K3Ag2AuCl6 [C2/m, monoclinic]
functional: r²SCAN
lowest zone-centre optic mode frequency (negative when imaginary): 11.91 1/cm

tetragonal rutile SnO2, -1.2% equibiaxial strain in (100)
functional: PET-OMat-S+D3(BJ) (machine-learned potential)
lowest zone-centre optic mode frequency (negative when imaginary): 138.6 1/cm

CrCo2 [P63/mmc, hexagonal]
functional: SevenNet-l3i5 (machine-learned potential)
lowest zone-centre optic mode frequency (negative when imaginary): 54.94 1/cm

In6AsSb5 [P3m1, trigonal]
functional: PBEsol
lowest zone-centre optic mode frequency (negative when imaginary): 22.18 1/cm
average lattice thermal conductivity at 300 K: 8.862 W m-1 K-1
κ_lat ⊥ c at 300 K: 9.425 W m-1 K-1
isotropic average of the lattice thermal conductivity tensor at 300 K in the absence of isotopic disorder: 8.896 W m-1 K-1